When ZrTi6C2N5 (space group Cm) (-2% uniaxial strain along [010]) is calculated with GFN1-xTB (tight binding), the E_strain is 3.821 meV per atom and the tension-positive uniaxial stress is -7.230 GPa.

When wurtz-stannite MgCu2SiS4 (-1% biaxial strain in the (001) plane) is calculated with SevenNet-l3i5 (machine-learned potential), the E_strain is 1.476 meV per atom and the mean in-plane stress σ∥ (positive = tensile) is -1.255 GPa.